DFT results

With DFT (r2SCAN), we obtain for Cl substituting for Co at the coincidence interface of Si-terminated CoSi2(111) with Ta-terminated WC-type TaN(0001) (substituting for Co 0.5 Å from the interface plane, one solute atom per 0.86 nm², matched at 7:12 surface cells, rotated by 10.9°, TaN strained by -2.2% and -2.2%) (remark: not checked against measurements; an idealized interface, with no sites tried inside the TaN) an impurity segregation energy with respect to a substitutional lattice site in bulk CoSi₂ (negative if bound) of 0.49 eV.

With DFT (r2SCAN), we obtain for the S_Si substitutional defect at the coincidence interface formed by the Si-terminated (111) surfaces of CoSi₂ and zinc-blende SiC (substituting for Si 1.0 Å from the interface plane, one solute atom per 1.10 nm², matched at 9:13 surface cells, rotated by 13.9°, SiC strained by 1.5% and 1.5%) (remark: not checked against measurements; an idealized interface, with no sites tried inside the SiC) an impurity segregation energy with respect to a substitutional lattice site in bulk CoSi₂ (negative if bound) of -1.17 eV.

With DFT (r2SCAN), we obtain for Cu replacing Co at the Σ5 (310) symmetric tilt boundary about [001] in fluorite-structured CoSi₂ (on a Co site at a distance of 0.2 Å from the grain boundary plane, 1 solute atom per 0.89 nm² of boundary) (remark: not checked against measurements) an impurity segregation energy with respect to a substitutional lattice site in bulk CoSi₂ (negative if bound) of -0.77 eV.

Calculations on Si substituting for Co at the coincidence interface of Si-terminated CoSi2(111) with bcc Ta(110) (antisite density one per 1.22 nm², 5:8 coincidence cell, 24.7° rotation, Ta strained by 0.5% and -1.5%) with DFT (r2SCAN) (remark: not checked against measurements; an idealized interface, with no sites tried inside the Ta) yield an E_seg,min (from a substitutional site in bulk CoSi₂, negative if bound) of -0.04 eV.

With DFT (r2SCAN), we obtain for B occupying an interfacial Si site in the coincidence-matched Si-terminated CoSi₂(111)/β-Si₃N₄(0001) heterostructure (solute coverage 1 atom per 0.49 nm², 4:1 coincidence cell, 0° rotation, Si₃N₄ strained -1.2% and -1.2%) (remark: not checked against measurements; an idealized interface, with no sites tried inside the Si3N4) an E_seg,min (from a substitutional site in bulk CoSi₂, negative if bound) of -1.03 eV.

Calculations on Si substituting for Co at the coincidence interface of Si-terminated CoSi2(111) with two sheets of graphene (1.10 nm² per antisite atom, surface-cell ratio 3:7, rotation angle 10.9°, 0.1% and 0.1% strain applied to graphene) with rev-vdW-DF2 (remark: not checked against measurements; an idealized interface, with no sites tried inside the graphene) yield an E_seg,min (from a substitutional site in bulk CoSi₂, negative if bound) of -1.26 eV.

Calculations on Si substituting for Co at the coincidence interface of Si-terminated CoSi2(111) with Ti(0001) (substituting on the most compressed Co site, one antisite atom per 0.86 nm², matched at 7:12 surface cells, rotated by 10.9°, Ti strained by -2.2% and -2.2%) with DFT (r2SCAN) (remark: not checked against measurements; an idealized interface, with no sites tried inside the Ti; the partner has distorted; the host has moments that may be an artifact; the interface was relaxed in a higher electronic state) yield an impurity segregation energy with respect to a substitutional lattice site in bulk CoSi₂ (negative if bound) of 0.35 eV.

Calculations on an atom of antimony in place of silicon at the coincidence boundary between (0001)-oriented ruthenium and the Si-terminated (111) face of CoSi₂ (1 solute per 0.86 nm², 7:13 surface unit cell match, twist angle 5.2°, Ru strain 2% and 2%) with DFT-PBEsol (remark: not checked against measurements; an idealized interface, with no sites tried inside the Ru) yield an E_seg,min (from a substitutional site in bulk CoSi₂, negative if bound) of -0.39 eV.

Calculations on S substituting for Si at the coincidence interface of Si-terminated CoSi2(111) with N-terminated wurtzite AlN(000-1) (most compressed Si site, solute density 1/1.10 nm⁻², coincidence cell 9:13, twist 13.9°, ε(AlN) = 0.7%, 0.7%) with DFT (r2SCAN) (remark: not checked against measurements; an idealized interface, with no sites tried inside the AlN) yield an impurity segregation energy with respect to a substitutional lattice site in bulk CoSi₂ (negative if bound) of 1.16 eV.